Computed values

cubic LiPdGa$_2$ [Fm$\bar{3}$m], (111) slab
functional: r2SCAN
E$_{vac}$ − E$_F$: 3.46 eV

hexagonal Laves phase ScRu$_2$, (10$\bar{1}$0) slab
functional: r²SCAN+rVV10
E$_{vac}$ − E$_F$: 3.66 eV

orthorhombic Pd$_2$B [Pnnm], (120) slab
functional: r2SCAN
E$_{vac}$ − E$_F$: 5.01 eV

tetragonal Ti$_5$GaSb$_2$ [I4/mcm], (100) slab
functional: r2SCAN
E$_{vac}$ − E$_F$: 4.21 eV